Computed values

Q: What does r2SCAN+rVV10//rev-vdW-DF2 give for the elementary step HN(CH3)2* + * → CH3NHCH2* + H* on Ru(10-11) (remark: not checked against measurements)?
A: The reaction energy with each species adsorbed separately is -0.60 eV.

Q: What does r2SCAN+rVV10//rev-vdW-DF2 give for breakdown of CH2OH already adsorbed on molybdenum (321) into CH2* and OH* (remark: not checked against measurements)?
A: The reaction energy with each species adsorbed separately is -1.97 eV.